Simulation summary

Compound, System, Method, Remark, Isotropic ⁷³Ge hyperfine constant [MHz], Uniaxial part (A∥ − A_iso)/2 of the Ge-73 hyperfine tensor [MHz]
germanium, "In–vacancy pair (VGe–InGe), at the measured lattice, charge 0, spin 1/2, about C2h symmetry, nucleus: Ge with 3 Ge at 2.46 to 2.50 Å and 1 In at 2.87 Å, with the most spin, mean of 2 alike", PBEsol on HSE06 geometries, "probably depends on the cell's size; sensitive to the k-mesh; rough, as it's sensitive to the k-mesh; the isotropic part lacks core polarization", -41.1, -2.73